Calculated properties

bare Mo(110) versus amorphous Si3N4 with 4.3 NH2 and 4.3 NH per nm², initial uptake of MoCl5 after the inhibitor bis(dimethylamino)dimethylsilane (100 Pa; a full layer wherever it stays), precursor at 10 Pa
functional: transition-state theory on rev-vdW-DF2//r2SCAN+rVV10 (no better than guessing on published processes)
remark: this method missed its lab check on sticking probabilities; first steps on ideal surfaces, not a film's selectivity; one patch of a glass that a learned potential made; the limits are for a further step that takes 1 s or no time; the slab has a lower form; this approach missed its lab check on selectivity; uptake on Mo(110) is rough; uptake on Si3N4 may be too high
lower limit of the common logarithm of the Mo(110)-to-Si3N4 uptake-rate ratio at 550 °C: 0.4
upper bound on log10 of the uptake-rate ratio, Mo(110) to Si3N4, at 550 °C: 1.4